crystal, symmetry, method, ion-clamped dielectric constant (r²SCAN), lab value
double perovskite TaLuSr2O6, -, DFT (r2SCAN), 4.12, -
rock-salt BaO, No. 225, DFT (r2SCAN), 3.91, electronic permittivity = 3.9 (square of refractive index)
RbClO3, R3m, DFT (r2SCAN), 2.47, -
Cu6NaRbS4, No. 2, DFT (r2SCAN), 7.26, -
CaRa2I6, No. 189, DFT (r2SCAN), 4.24, -
InCs3Cl6, No. 14, DFT (r2SCAN), 2.58, -
Au3Rb3Sb2, No. 166, DFT (r2SCAN), 8.06, -
ordered GeSe0.5S0.5, No. 160, DFT (r2SCAN), 21.87, -
α-AlLiO2, No. 166, DFT (r2SCAN), 2.90, -
IrPSe, No. 198, DFT (r2SCAN), 13.81, -
Cs2SBr6, No. 225, DFT (r2SCAN), 4.45, -
Cu3TaTe4, P-43m, DFT (r2SCAN), 8.86, -
BiSrKF6, No. 143, DFT (r2SCAN), 2.53, -
Be2Zn2MgSe5, No. 5, DFT (r2SCAN), 5.63, -
ScB2CO6, No. 2, DFT (r2SCAN), 3.02, -
LaHCl2, P63/mmc, DFT (r2SCAN), 3.24, -
wurtz-stannite SnCdLi2S4, -, DFT (r2SCAN), 4.58, -
Bi2O2IBr, No. 99, DFT (r2SCAN), 6.50, -
AlScSrO4, No. 62, DFT (r2SCAN), 3.21, -
Al2MgS4, No. 82, DFT (r2SCAN), 4.18, -
Lu2TeO6, No. 13, DFT (r2SCAN), 4.10, -
Mg(HSO4)2·H2O, No. 15, DFT (r2SCAN), 2.34, -
AlBa2SbO6, No. 225, DFT (r2SCAN), 4.07, -
CaB2Se4, No. 66, DFT (r2SCAN), 5.93, -
CaCs2Br4, No. 139, DFT (r2SCAN), 2.71, -
KCuO, I4/mmm, DFT (r2SCAN), 3.67, -
ScCuTl2Br6, No. 225, DFT (r2SCAN), 5.06, -
LuNaSe2, No. 166, DFT (r2SCAN), 5.43, -
rock-salt SrTe, No. 225, DFT (r2SCAN), 5.31, -
Be2HgO3, No. 65, DFT (r2SCAN), 4.23, -
Pb2Na2O3, No. 199, DFT (r2SCAN), 5.78, -
NaBe(CO3)(OH), No. 4, DFT (r2SCAN), 2.37, -